Calculated properties

With ωB97M-V/SMD//B3LYP-D4, we obtain for the Zr(OH)3-OZr(OH)3 + 2 HF reaction (aqueous, Zr-O cleavage, ZrO2 cluster model) (pathway with the new ligand coordinating to the metal first, 3 additional explicit waters, preformed etchant complex at 1 mol/L) (remark: this method missed its lab check; includes the metal's uptake of water; the metal may hold too few waters; forms with a further bridge, which can be much lower, were left out) an electronic energy of TS4 relative to separated reactants, 2 H transfers of -206.2 kJ/mol, an electronic energy of the fourth intermediate relative to the separated reactants (with the bond whole and a new group other than water on the metal) of -223.6 kJ/mol and an electronic energy of TS5 (Zr–O bond cleavage) relative to the separated reactants of -213.7 kJ/mol.